Calculated properties

With hybrid DFT (HSE06), we obtain for CaNbSbO6 [Cm] (remark: doubtful: it includes the strain energy of another functional's geometry) a mixing energy relative to CaNb2O6 and CaSb2O6 in the C2/m structure of 22.15 meV per atom.